Computed values

TiRuPtAl intermetallic (#216) was studied in r2SCAN, where its density of states within about 0.2 eV of the Fermi level equals 0.892 states/eV per atom and its mean Fermi velocity equals 2.609 10⁵ m/s.

the lead telluride PbTe3 (#123) was studied in r2SCAN (remark: doubtful), where its density of states within about 0.2 eV of the Fermi level equals 0.412 states/eV per atom and its mean Fermi velocity equals 10.78 10⁵ m/s.

Within PBEsol, ordered In0.4Al0.6As0.4Sb0.6 (#160) is found to have a calculated band gap of 0.00 eV.

InCl (Cmcm) (-0.75% biaxial strain in the (001) plane) was studied in PBEsol (remark: doubtful), where its static dielectric constant equals 49.3.

the niobium ruthenium silicide NbRuSi (#187) was studied in HSE06, where its formation energy equals -0.68 eV per atom.

V2RhGa intermetallic (#123) was studied in MACE-MPA-0 (machine-learned potential) (remark: doubtful: the cell is unstable against strain in DFT), where its shear modulus (Hill average) equals 37.37 GPa, its Young's modulus (Hill average) equals 104.2 GPa, its elastic constant C11 equals 175.4 GPa, its elastic constant C12 equals 173.2 GPa, its elastic constant C13 equals 136.9 GPa and its elastic constant C33 equals 240.5 GPa.

wurtzite ZnSe (#186) was studied in HSE06, where its calculated smallest direct gap equals 2.558 eV. When it is measured, the band gap is 2.83 eV (wurtzite, 300 K, direct).

Fe5NiGa2 intermetallic (#139) (biaxially strained by -2% in the (100) plane) was studied in optB86b-vdW, where its density of states within about 0.2 eV of the Fermi level equals 0.758 states/eV per atom, its spin polarisation near the Fermi level equals -40.43 % and its largest spin moment on one atom equals 2.339 μB.

Within r²SCAN+D3(BJ), ordered TaSe0.75S1.25 (#156) is found to have a lowest optical phonon at the zone centre (negative if imaginary) of 92.82 cm⁻¹.

Within HSE06, ordered Sn0.5Ge0.25Si0.25 (#8) is found to have a calculated band gap of 0.00 eV.

CdAg2GeSe3Te (#8) (biaxially strained by +0.8% in the (010) plane) was studied in HSE06, where its calculated smallest direct gap equals 0.669 eV, its energy relative to the unstrained cell equals 0.853 meV/atom and its mean in-plane stress, positive in tension equals 0.606 GPa.

Nb2FeNiSn2 intermetallic (#122) was studied in PET-OMat-S (machine-learned potential) (remark: without LO-TO splitting), where its highest zone-center phonon equals 276 cm⁻¹.

Within r2SCAN, the francium molybdenum copper iodide Fr2MoCuI6 (#225) (at 0.5 GPa) (remark: not the ground state) is found to have a volume of 37.7 Å³ per atom.

Within HSE06+D3, LaFI2 (#194) is found to have a lattice constant a of 4.285 Å, a lattice constant c of 16.07 Å, a density of 5.352 g/cm³ and a mean distance to the nearest neighbour of 2.897 Å.

Within PBEsol, KIn2Br3 (Immm) is found to have a static dielectric constant of 21.7.

NaNCO (#160) (at 5 GPa) was studied in LDA, where its calculated smallest direct gap equals 4.569 eV.